Calculated properties

Task: estimate the LAK on r2SCAN geometries result for an O atom (bonded to 1 In and 2 Ga; 3.87 Å from the defect) at interstitial H (charge -1; as H on metal; nearest metals Ga at 1.7 Å, Ga at 2.0 Å, Zn at 2.9 Å, Ga at 2.9 Å and Ga at 3.4 Å) in InGaZnO4 (amorphous, low density, 5.53 g/cm³) (remark: such values missed their lab check; a learned potential made the glass; usually not the lowest form at this charge; includes a lasting rearrangement of the glass; the sign means little, as η is near 1).
Answer: ¹⁷O QCC (C_Q) -3.47 MHz

Q: What does r2SCAN ΔSCF give for a Ga atom (neighbours O at 1.82, 1.83, 1.84 and 1.89 Å; nearest metal Ga at 3.04 Å) in amorphous In-Ga-Zn-O (In:Ga:Zn = 4:2:3) (melt-quench model no. 4, without defects) (remark: not checked against measurements; a learned potential made the glass)?
A: The Ga 2p core-level binding energy shift relative to the Ga average in the defect-free film is -0.11 eV.

Q: What does ωB97M-V//ωB97X-D3(BJ) give for the gas-phase ion-pair formation e⁻ + ZrCp2Cl → ZrCp2⁺ + Cl⁻ + e⁻ (remark: not checked against measurements)?
A: The thermodynamic threshold energy at 0 K is 6.89 eV.

Q: What does r2SCAN with HSE06 band edges give for interstitial Pd in GeSi3 (space group P-4m2) (an ordered alloy, with the pure elements as reservoirs) (remark: a lower state may be missing; not checked against measurements)?
A: The ΔH_f (E_F = E_VBM + E_g/2) is 0.84 eV and the lowest-formation-energy charge state at midgap is 0.00 e.